Si(001) with an overlayer of SiO₂, Si atom (bonded to 4 Si at 2.35 to 2.36 Å; 8.8 Å into the Si from the interface) in a stack | HSE06 hybrid DFT (remark: one small model of the interface) | ground-state intrinsic atomic orbital charge q_IAO of Si: 0.00 e